Computed values

Crystal & Symmetry & System & Functional & Remark & Result \\
\hline
ordered Sn$_{0.375}$Ge$_{0.625}$ & P$\bar{4}$3m, #215 & - & LDA & without LO-TO splitting & ω$_{max}$(Γ) 249 1/cm \\
InAl2B2N5 & Imm2 & +3% uniaxial strain along [001], other dimensions held & HSE06 & - & nearest-neighbor distance averaged over all atoms 1.729 angstrom; minimum first-shell coordination distance d$_{min}$ of N 1.576 angstrom; largest N–ligand distance in the first coordination shell 2.125 angstrom \\
NiSr$_{3}$O$_{4}$ & R$\bar{3}$c, #167 & - & SOGGA & - & magnetic moment per atom 0.25 μB per atom \\
cubic antiperovskite SnCa$_{3}$O & - & (110)-plane biaxial strain: +2.25%, cell clamped out of plane & r2SCAN & - & lowest Γ-point phonon frequency excluding acoustic modes (imaginary reported as negative) 88.94 1/cm \\
Ga$_{3}$La$_{4}$Si$_{5}$ & Cm, #8 & - & PET-OMat-S (machine-learned potential) & - & ΔH$_{f}$ -0.70 eV/atom \\
Y3ZnNiCuAl3 & P-6 & - & MS0 & doubtful: it relaxed to a cell whose proportions differ from the given one's by over 8% & mean atomic volume 19.1 Å³/atom \\
ordered Cd$_{0.25}$Hg$_{0.75}$S$_{0.25}$Se$_{0.25}$Te$_{0.5}$ & Cm, #8 & - & r2SCAN & - & average distance from the Hg site to its 4 nearest neighbors 2.739 angstrom \\
hexagonal perovskite BaNiO3 & - & uniaxial strain ε = -2% along [0001] & HISS+SOC & - & lowest Γ-point phonon frequency excluding acoustic modes (imaginary reported as negative) 45.16 1/cm \\